Computed values

r2SCAN+SOC predicts that substitutional Au on the Mo site (AuMo) in A15 Mo3Ge [Pm-3n] (on 1 of 24 sublattice sites) has a DOS within ~0.4 eV of EF of 0.530 states/eV per atom.
HSE06 gives substitutional Al on the Ge site (AlGe) (10-fold site) in ZrTi6Ge4 [C2/m] (on 1 of 12 sublattice sites) a DOS within ~0.4 eV of EF of 0.625 states/eV per atom.
r2SCAN+SOC gives a (010)-oriented surface of CsKC2 [Pnma] (t_film = 14.6 Å) (remark: doubtful: it includes the strain energy of another functional's geometry) a surface energy of 0.29 J m-2.
BEEF-vdW gives MgLa2YO [P4/mmm] a DOS within ~0.4 eV of EF of 0.912 states/eV per atom.
rMS-RPBEl gives a (110) slab of HfPtNiIn (~9 Å thick, outermost In replaced by Ga) a vacuum work function of 4.02 eV.
PET-MAD-S 1.6 (machine-learned potential) predicts that K2CN2 [C2/m] has a formation enthalpy of -0.64 eV atom⁻¹.
HSE06 predicts that a two-dimensional (2D) nanosheet of In2TeS (remark: doubtful) has an ionization potential (IP) of 6.18 eV.
HSE06 gives Cs2LiBi [Cmcm] a computed largest energy gap near the Fermi level of 1.054 eV and a computed gap between the highest occupied and lowest unoccupied levels of 1.054 eV.
MACE-MPA-0 (machine-learned potential) gives the (100) surface of Sc2Pt5Zn [Pbam] (13.9 Å film) a surface energy of 1.81 J m-2.
r2SCAN+SOC gives In3CuAl3Ge2 [P-62m] a V/N of 19.3 Å³/atom.
r2SCAN+rVV10 predicts that a neutral As interstitial in TlMnAsI6 [P312] (27-atom cell, from the pure elements) (remark: doubtful: it includes the strain energy of another functional's geometry) has an E_form of 0.95 eV.
HSE06 predicts that Au4Cu3 [I4/mmm] (remark: doubtful: it includes the strain energy of another functional's geometry) has a formation enthalpy of -0.04 eV atom⁻¹.
PET-MAD-S 1.6 (machine-learned potential) gives Sr2Ag [I4/mcm] a V/N of 37.9 Å³/atom.
r2SCAN+SOC gives a neutral Se vacancy in Pb3S2Se [P4/mmm] (24-atom cell, from the pure elements) (remark: doubtful: it includes the strain energy of another functional's geometry) an E_form of 1.80 eV.
PBEsol predicts that a (0001)-oriented surface of Cs3Bi2Cl9 [P321] (t_film = 9.4 Å) has a surface energy of 0.05 J m-2.
r²SCAN predicts that a (100)-oriented surface of eta-AuSn4 [Ccce] (t_film = 13.1 Å) has a vacuum work function of 4.34 eV.
r²SCAN gives substitutional Sn on the W site (SnW) in monoclinic ZnWO4 (on 1 of 4 sublattice sites) a total spin magnetic moment of the cell of 2 Bohr magnetons and a highest spin moment of any atom of 0.727 Bohr magnetons.
r²SCAN gives Sc3AlO6 [C2/m] a cell parameter a of 9.153 Å, a lattice parameter b of 5.344 Å and a unit cell dimension c of 5.109 Å.
PBEsol predicts that Mg2HgZnSe4 [I-42m] has a formation enthalpy of -0.81 eV atom⁻¹.
vdW-DF-cx predicts that Al4S4TeSe [Cm] (remark: doubtful: it includes the strain energy of another functional's geometry) has a mixing energy relative to Al2S2Se and Al2S2Te in the C2/m structure of 6.315 meV/atom.
r²SCAN gives a neutral vacancy on the Cu sublattice (VCu) (site 1 of 2) in NbCu2 [P6_3/mmc] (calculated in a cell of 36 atoms) a DOS within ~0.4 eV of EF of 1.056 states/eV per atom.
r²SCAN gives a (10-10)-oriented surface of Mg2Pd3Sn [P-3m1] (t_film = 7.8 Å) a computed VBM–CBM gap of 0.00 eV.
r2SCAN+D3(BJ) predicts that the (010) surface of Sr2AgGe2 [C2/m] (9.3 Å film) has a surface energy of 1.06 J m-2.
HISS predicts that a (11-20)-oriented surface of Ti2Cr2C3N [R-3m] (t_film = 4.4 Å) has a DOS within ~0.2 eV of EF of 0.222 states/eV per atom.
LDA predicts that a sheet of Mo5Se8Te2 [Cm] (1 layer) has an EA of 3.92 eV.
SevenNet-0 (machine-learned potential) predicts that a (11-20)-oriented surface of Zn3Al [R-3m] (t_film = 7.0 Å) has a surface energy of 0.74 J m-2.
r²SCAN predicts that a (001)-oriented surface of Hf2Zn3 [Cmcm] (t_film = 8.4 Å) has a mean nearest-neighbour distance of 2.637 Å, a vertical distance between the film's topmost and bottommost nuclei of 6.604 Å and a shortest interatomic contact of 2.393 Å.
vdW-DF3-opt2 predicts that substitutional Al on the Si site (AlSi) (3-fold site) in Hf3Ni2Si4 [C2/m] (on 1 of 12 sublattice sites) has a DOS within ~0.4 eV of EF of 0.395 states/eV per atom.
r2SCAN+D3(BJ) gives a (010)-oriented surface of Sr6GeN2 [C2/m] (t_film = 5.3 Å) a computed VBM–CBM gap of 0.00 eV.
r²SCAN predicts that a (010)-oriented surface of WMo2Ge6 [Immm] (t_film = 16.4 Å) has a vacuum work function of 4.51 eV.
HSE06 gives BaCa4TeSe4 [C2/m] a mixing energy relative to BaCa4Te5 and BaCa4Se5 in the C2/m structure of 8.608 meV/atom.
PBEsol gives substitutional Ir on the Al site (IrAl) in chalcopyrite AgAlS2 (on 1 of 8 sublattice sites) a substitution energy E_sub of 4.50 eV.